{"formula": "C(0001) [P6_3/mmc]/Ag2ZnSnS4(110) [I-42m] stack", "xc": "r2SCAN+rVV10", "shortest nearest-neighbour distance across the interface [Å]": 3.37, "interfacial dipole [eV]": -0.844}
{"formula": "Cr(110) bonded to rock salt-structured MgO(001)", "xc": "r2SCAN+rVV10", "remark": "this method failed a lab check: a work of adhesion's change between two substrates", "work of interfacial separation per unit area [J m⁻²]": 0.900, "work of adhesion (capped at twice the metal surface energy) [J m⁻²]": 0.896, "wetting angle [degrees]": 136}
{"formula": "I41/a CaMoO4(001) on P21/c Bi2O3(010)", "xc": "r2SCAN+rVV10", "interface separation energy [J m⁻²]": 0.413, "shortest nearest-neighbour distance across the interface [Å]": 2.33, "interfacial dipole [eV]": 0.270}
{"formula": "ordered InSb0.125As0.875", "sg": "F-43m", "xc": "r2SCAN+rVV10", "net magnetization [μ_B/atom]": 0.00}
{"formula": "I4/mcm CuAl2(101) on I-42d AgInSe2(101)", "xc": "r2SCAN+rVV10", "shortest nearest-neighbour distance across the interface [Å]": 2.39, "interfacial dipole [eV]": -0.114}
{"formula": "R3c ZnSnO3(11-20) on P21/c SrNb2O6(010)", "xc": "r2SCAN+rVV10 with HSE06 band edges", "valence band step from the substrate to the film [eV]": -0.117, "conduction band step from the substrate to the film [eV]": -1.48}
{"formula": "I4/mmm Mn2Au(110) on P63/mmc Mg(0001)", "xc": "r2SCAN+rVV10", "interface separation energy [J m⁻²]": 2.04, "shortest nearest-neighbour distance across the interface [Å]": 2.64, "contact potential difference Φ(film) − Φ(substrate) [eV]": 0.788}
{"formula": "Ag(111) [Fm-3m]/K2SO4(100) [Pnma] stack", "xc": "r2SCAN+rVV10", "remark": "this method failed a lab check: work of separation", "interface separation energy [J m⁻²]": 0.278}